Computed values

formula; symmetry; system; theory; remark; defect formation energy [eV]
In2Ga4As5Sb; C2; As_{i} (q = 0), 24-atom cell, from the pure elements; optB88-vdW; doubtful: it includes the strain energy of another functional's geometry; 3.08
CsMg4PAs2; P4/mmm; P_{i} (q = 0), 32-atom cell, from the pure elements; GGA-PBEsol; -; 1.61
K2SrNiN6O12; Fm-3; neutral K vacancy, 44-atom cell, from the pure elements; HSE; doubtful: it includes the strain energy of another functional's geometry; 4.81
InB4PSb4; I-4; Sb_{i} (q = 0), 30-atom cell, from the pure elements; DFT-LDA; doubtful: it includes the strain energy of another functional's geometry; 4.26
D019 titanium trialuminide; -; Al_{Ti} (q = 0), 48-atom cell, Ti-rich; r²SCAN; -; 2.03
TaNb4Si3; C2/c; Va_{Nb} (q = 0), 32-atom cell, from the pure elements; vdW-DF-cx; doubtful: it includes the strain energy of another functional's geometry; 3.53
Sn4Ge3Si9; Pm; Ge_{i} (q = 0), 32-atom cell, from the pure elements; GGA-PBEsol; doubtful; 2.47
LaMnFeSi2; I-4m2; Fe_{Si} (q = 0), 25-atom cell, from the pure elements; GGA-PBEsol; -; 2.34
Ga3AlSe4; P6_3mc; Va_{Al} (q = 0), 48-atom cell, from the pure elements; DFT-LDA; doubtful: it includes the strain energy of another functional's geometry; 3.32
Ca5As4P4; C2/m; Va_{Ca} (q = 0) (site 2 of 3), 26-atom cell, from the pure elements; DFT-LDA; doubtful: it includes the strain energy of another functional's geometry; 4.99
Sr3Cr2O8; R-3m; Va_{O} (q = 0) (2-fold site), 26-atom cell, from the pure elements; GGA-PBEsol; doubtful: the cell isn't fully relaxed; 4.76
Ta4Nb3V; P4/mmm; Va_{Nb} (q = 0) (14-fold site), 32-atom cell, from the pure elements; r2SCAN+D3(BJ); -; 3.37
BaAl4Se7; Pc; Va_{Se} (q = 0) (site 4 of 7), 24-atom cell, from the pure elements; vdW-DF-C09; doubtful: it includes the strain energy of another functional's geometry; 2.91
La3Pt2; R-3; Va_{La} (q = 0) (5-fold site), 30-atom cell, La-rich; r2SCAN+SOC; doubtful: it includes the strain energy of another functional's geometry; 0.80
WCo2Ga; P4/mmm; Co_{W} (q = 0), 32-atom cell, from the pure elements; MACE-MPA-0 (machine-learned potential); -; 0.43
Sc2TiPt9; P4/mmm; neutral Pt vacancy (site 2 of 4), 24-atom cell, from the pure elements; DFT-LDA; doubtful: it includes the strain energy of another functional's geometry; 2.48